Within harmonic transition-state theory on r²SCAN+rVV10//rev-vdW-DF2, the reaction HF* → F* + H* on Si-terminated NiSi2(111) (remark: the same calculation in rev-vdW-DF2 missed its lab check on barriers) is found to have a decadic logarithm of the forward rate coefficient in s⁻¹ at 200 °C of 8.0, a decadic logarithm of the forward rate coefficient in s⁻¹ at 300 °C of 8.6, a decadic logarithm of the forward rate coefficient in s⁻¹ at 400 °C of 9.0, a log10 of the reverse rate constant in s⁻¹ at 300 °C, per site at unit coverages of -6.6 and a log₁₀ of the surface reaction probability per collision from the gas phase at 300 °C of -3.5.
An O atom (bonded to 1 In, 1 Ga and 1 Zn at 1.85 to 2.17 Å) in a-In–Ga–Zn–O with cation ratio In:Ga:Zn = 1:3:2 (pristine structure from quench run 7) was studied in r²SCAN with semicore states (remark: such values missed their lab check; a learned potential made the glass), where its NQCC C_Q for ¹⁷O equals 3.38 MHz.
An O atom (bonded to 1 In and 2 Ga at 1.84 to 2.27 Å) in amorphous In-Ga-Zn oxide (In:Ga:Zn = 2:3:1) (defect-free, quenched sample 1) was studied in HSE06 on r²SCAN geometries (remark: such values missed their lab check; a learned potential made the glass), where its NQCC C_Q for ¹⁷O equals 4.51 MHz.
BuSH adsorbed on fluorinated monoclinic HfO2(-111), with 18.3 F per nm² (non-dissociative adsorption, θ = 0.76 nm⁻²) was studied in HSE06-D3//r²SCAN+rVV10 (remark: not checked against measurements; the surface is metastable, as it has a lower form; a bond of the surface opens), where its ΔE_ads (negative means binding) equals -1.14 eV.